Computed values

| Formula | Case | Theory | Remark | Result |
|---|---|---|---|---|
| As + Cs system (two neutral atoms in free space) | collision treated classically, repulsive wall only, lowest state found, as a function of relative translational energy | scalar-relativistic CCSD(T) | not checked against measurements | transport cross section at 100 eV 5.28 Å²; transport cross section at 300 eV 3.22 Å² |
| Mg + La system (two neutral atoms in free space) | pair potential normalized to the Coulomb repulsion of the bare nuclei, lowest electronic state obtained | scalar-relativistic r2SCAN | not checked against measurements; r2SCAN's free La atom has a configuration that isn't the lowest in CCSD(T) | ratio of the interatomic potential to the unscreened nuclear Coulomb repulsion at 1.5 Å 0.00351; ratio of the interatomic potential to the unscreened nuclear Coulomb repulsion at 1.6 Å 0.00265; ratio of the interatomic potential to the unscreened nuclear Coulomb repulsion at 1.8 Å 0.00151; ratio of the interatomic potential to the unscreened nuclear Coulomb repulsion at 2 Å 0.000869; ratio of the interatomic potential to the unscreened nuclear Coulomb repulsion at 2.2 Å 0.000471; ratio of the interatomic potential to the unscreened nuclear Coulomb repulsion at 2.4 Å 0.000192 |
| InGaZnO<sub>4</sub> (amorphous, low density, 4.75 g/cm³) | O atom (bonded to 2 Ga; to 1 In and 2 Ga without the defect; 2.48 Å from the defect) at an O vacancy (charge +2; the missing O was bonded to 1 In and 1 Ga; nearest metals In at 2.4 Å, Ga at 2.5 Å, In at 3.0 Å, Ga at 3.3 Å and Zn at 3.3 Å) | r2SCAN meta-GGA | not checked against measurements; a learned potential made the glass; includes a lasting rearrangement of the glass; without the cell's charged background, about 0.2 eV higher per unit of positive charge; with the core hole its sign may differ | O 1s binding energy shift in the initial-state approximation, relative to the O mean in the pristine film 0.30 eV; ΔE<sub>B</sub>(O 1s, initial state) with respect to the same site in the defect-free cell -0.01 eV |
| mono-H-terminated Si(100)-(2×1) (one H bonded to each dimer atom) | etch step H2O2(g) → H2O (near the surface, with no covalent bond to it) + O (on its neighbour Si and the site's own Si), with the surface's Si-Si (the named bond) parted (the first reaction of H2O2 near the Si-Si back bond of (*Si)2Si(OH)2; once the site has reacted with 1 H2O), periodic surface cell, 1.18 nm² in area | RPBE//r2SCAN+rVV10 | r2SCAN+rVV10 missed its lab check on barriers; another bond may react more easily | energy barrier from the adsorbed state 0.80 eV; transition state energy with respect to the separated reactants 0.63 eV; backward reaction barrier 5.36 eV |
| decomposition step of surface-bound cyclic C(CHCH<sub>2</sub>)CHCHCHCHCH to cyclic C(CHCH)CHCHCHCHCH plus adsorbed H on Ru(10-11) | - | optB88-vdW//rev-vdW-DF2 | the same calculation in rev-vdW-DF2 missed its lab check | E<sub>a</sub> from the adsorbed reactant 0.46 eV; E<sub>TS</sub> − E(gas-phase reactant) -3.29 eV |
| As in place of one Al atom 5.5 Å below the Al-terminated γ-TiAl(110) surface | indices of the four-atom cell | r2SCAN+rVV10 on rescaled rev-vdW-DF2 geometries | the same calculation in rev-vdW-DF2 missed its lab check on pure metals; the slab may have a lower magnetic state | E<sub>subst</sub> for As replacing Al, with μ(As) = E(AsH<sub>3</sub>, gas) − (3/2)E(H<sub>2</sub>, gas) and μ(Al) = E(solid Al) per atom -0.99 eV |
| amorphous gallium-zinc oxide (1:1 Ga:Zn) | O atom (bonded to 3 Ga at 1.84 to 1.89 Å), defect-free, melt-quenched sample 2 | HSE06 on r2SCAN geometries | such values missed their lab check; a learned potential made the glass | ¹⁷O QCC (C_Q) 6.34 MHz |
| Ta(NtBu)(NMe2)3 adsorbed on α-cristobalite SiO2(101) with 4.9 single silanols per nm² | adsorbed without dissociation, 0.61/nm² | r2SCAN+rVV10 | this method missed its lab check; at best metastable, as a reacted form is lower in r2SCAN+rVV10 | adsorption energy, defined as E(adsorbate/surface) − E(surface) − E(free adsorbate) -1.18 eV |
| the gas-phase dissociative ionization e⁻ + Mo(OH)3 → Mo(OH)2⁺ + OH + 2 e⁻ | - | PBE0-D3(BJ)//ωB97X-D3(BJ) | not checked against measurements | 0 K thermochemical threshold energy 11.43 eV |
| gas-phase reaction Si(CH3)3(NHSi(CH3)3) + HOSiH2OSiH2OH → Si(CH3)3(OSiH2OSiH2OH) + Si(CH3)3(NH2) | second reactant: a molecular model of a pair of neighbouring silanols; surface modeled: silica | ωB97M-V//ωB97X-D3(BJ) | not checked against measurements | enthalpy change of the reaction at 298 K -56.6 kJ/mol; Gibbs free energy of reaction at 100 °C and 1 bar -56.8 kJ/mol; Gibbs free energy of reaction at 200 °C and 1 bar -56.8 kJ/mol; Gibbs free energy of reaction at 300 °C and 1 bar -56.8 kJ/mol; Gibbs free energy of reaction at 400 °C and 1 bar -56.7 kJ/mol |
| interstitial Al in amorphous W<sub>36</sub>Si<sub>14</sub>N<sub>50</sub> | relaxation started from the biggest holes in the network, averaged over sites | r2SCAN meta-GGA | not checked against measurements; a learned potential made the glass; the glass settled further at some sites | formation energy with μ_Al = E(bulk Al) -1.26 eV |
| AlN(0001), with three F for every four top Al atoms | etch step *AlF + *N + HF(g) + H2O(g) → *AlF-F + *N-H + H2O(g) (HF splitting its H-F bond over AlF and N, with H2O as the proton's relay), N–Al = 1.91/1.93/1.94/1.95 Å for one N of the site before the step, 1.00 nm² supercell | RPBE//r2SCAN+rVV10 | not checked against measurements; other bonds change too; the polar slab has an unscreened field | ΔE<sub>r</sub> for the most favorable site identified (isolated reactants → isolated products) -0.23 eV |
| hydroxylated monoclinic ZrO2(-111), with 4.5 bridging OH per nm² | MoO2Cl2 adsorbed on a full inhibitor layer of ethanol (bound by EtOH + OH* → C2H5O* + H2O; 4.5 per nm²), 1.33 nm² cell | ωB97M-V//r2SCAN+rVV10 | not checked against measurements; includes a rearrangement of the surface | molecular ΔE<sub>ads</sub> (negative for binding) -2.13 eV |
| intermediate structure of parallel bilayer WSe<sub>2</sub> halfway between the AbA BcB and AbA CaC configurations | biaxially strained by +4%, stacking written from the bottom layer up, anion sites capitalized | HSE06-D3(BJ) on r2SCAN+rVV10 geometries | not checked against measurements; sensitive to the layer spacing, which this method didn't relax | ΔE<sub>tot</sub> w.r.t. AbA BcB stacking 30.90 meV per unit cell |
| fluorinated monoclinic HfO<sub>2</sub>(-111) surface at a F coverage of 18.3 nm⁻² | reaction Hf(acac)* + F* + Sn(acac)2(g) → Hf(acac)2* + SnF(acac)(g) at a top Hf atom (originally bonded to already come out onto the surface, 6.3 Å from its site, and has 6 F), restructured surface, 1.31 nm² supercell | rev-vdW-DF2//r2SCAN+rVV10 | not checked against measurements; the surface has many rebuilt forms, and lower ones may exist; the surface is metastable, as it has a lower form | reaction energy ΔE for taking up the ligand -0.86 eV |
| single Hf atom on unsupported 1H-phase MoSe<sub>2</sub> monolayer with a Mo vacancy and three of the Se atoms bonded to it also missing, cut from the upper face | - | HSE06+rVV10 on r2SCAN+rVV10 geometries | the same calculation in r2SCAN+rVV10 missed its lab check | binding energy at the most stable site, relative to the free atom (positive = bound) 8.52 eV; energy of the lowest-energy site referenced to the adatom on the pristine sheet -6.31 eV |